DFT results

When configuration 059291 of the −2 charge state of the defect formed in silicon by removing 4 host atom(s) and introducing 2 carbon atom(s) is calculated with r²SCAN, the relative energy (starting structure = 0) is -2.74 eV.